Task: estimate the r2SCAN+rVV10 result for a substitutional Br impurity at the Se site (next to 1 Cu and 2 Sc) in BaScCuSe3 (P2_1/m) (1 out of 12).
Answer: substitutional energy 0.5 eV

Q: What does r2SCAN meta-GGA give for a substitutional W impurity at the Hf site (14-fold site) in Hf2NiCu3Al2 (P3m1) (1 out of 8)?
A: The substitutional energy is 2.3 eV.

Q: What does r2SCAN+SOC give for a substitutional Cl impurity at the Se site (site 4 of 5) in ordered Cd0.2Hg0.6Zn0.2Se (Imm2) (1 out of 15) (remark: doubtful: it includes the strain energy of another functional's geometry)?
A: The substitutional energy is 0.0 eV.

Task: estimate the MACE-MPA-0 (machine-learned potential) result for a substitutional Ni impurity at the Au site in AuTlS2 (P4/mbm) (1 out of 8).
Answer: substitutional energy -0.4 eV

Task: estimate the HSE06 hybrid DFT result for a substitutional Au impurity at the Cd site in Ag2CdGeS4 (Pna2_1) (1 out of 4).
Answer: substitutional energy 2.6 eV

Task: estimate the DFT (PBEsol) result for a substitutional Bi impurity at the Te site in ordered PbS0.5Se0.25Te0.25 (Pmm2) (1 out of 4) (remark: doubtful).
Answer: substitutional energy 1.3 eV

Q: What does vdW-DF2 give for a substitutional Zn impurity at the Bi site (site 2 of 2) in GeBi4Se7 (P-3m1) (1 out of 12) (remark: doubtful: it includes the strain energy of another functional's geometry)?
A: The substitutional energy is 0.5 eV.

Task: estimate the r2SCAN meta-GGA result for Cd substituting for Mg (next to 4 Hf and 8 In) in Mg3HfIn4 (C2/m) (1 in 12).
Answer: substitutional energy 0.2 eV

Q: What does PET-OMat-S (machine-learned potential) give for a substitutional Hf impurity at the Nb site (site 3 of 3) in Ti2Nb4N3 (Cm) (1 out of 12)?
A: The substitutional energy is -0.5 eV.

Q: What does r2SCAN meta-GGA give for a substitutional Co impurity at the Li site in LiScHf2O6 (R3) (1 out of 4)?
A: The substitutional energy is 3.5 eV.

Task: estimate the r2SCAN+rVV10 result for a substitutional As impurity at the Ge site in orthorhombic CuGeO3 (Pmma) (1 out of 8) (remark: not the ground state).
Answer: substitutional energy 2.3 eV

Task: estimate the r2SCAN meta-GGA result for Sn substituting for As in Bi3AsS3 (P21/m) (1 in 4).
Answer: substitutional energy 1.5 eV